Computed values

Calculations on NaUSb2S6 in R3 with DFT-HSE06 yield a calculated band gap of 1.96 eV.
With DFT-HSE06, we obtain for trigonal CaRuF6 in #149 a calculated band gap of 2.56 eV.
Calculations on triclinic Ba4Bi3F17 in #1 with DFT-HSE06 yield a calculated band gap of 6.47 eV.
With DFT-r2SCAN, we obtain for orthorhombic Pd2Cu2P in #37 a calculated band gap of 0.00 eV.
Calculations on tetragonal AgAlSiSe4 in #82 with r²SCAN+rVV10 yield a calculated band gap of 2.56 eV.
Calculations on EuGa2Se2S2 in Cccm with DFT-HSE06 yield a calculated band gap of 2.13 eV.
With DFT-HSE06, we obtain for rhombohedral Li3LuS3 in #148 a calculated band gap of 4.13 eV.
With DFT-HSE06, we obtain for tetragonal RbCoO2 in #122 a calculated band gap of 2.81 eV.